Calculated properties

## FeAgZn2 [P4/mmm]
r2SCAN results
relative change in magnetic moment per unit volumetric strain, (dM/M)/(dV/V): 0.68
B: 116 GPa

## AcCdIO6 [P312]
r2SCAN results
number of 5p electrons per iodine atom in filled states: 1.4
I 5p-band center vs. VBM (occupied states): -5.86 eV
number of 2p electrons per oxygen atom in filled states: 4.9
O 2p-band center vs. VBM (occupied states): -2.19 eV

## Na4PuMo4O16 [I4_1/a]
r2SCAN results
density of states effective mass for electrons: 24 m_e
effective density of states in the conduction band at room temperature: 2.9e+21 cm^-3
energy separation to the next conduction band of the same spin: 0.04 eV
valence-band density-of-states effective mass: 20 m_e
effective valence band density of states (300 K): 2.2e+21 cm^-3
splitting between the top valence band and the next same-spin band: 0.05 eV

## cubic CdMn7O12
r2SCAN+U results
remark: metallic, and in good metals electrons carry most of the heat
Pugh ratio (K/G): 2.73
longitudinal sound velocity vL: 7.31 km s⁻¹
speed of sound (transverse waves): 3.63 km s⁻¹
Debye sound velocity vD: 4.07 km s⁻¹
ΘD: 561 K
κph,min: 1.7 W/m·K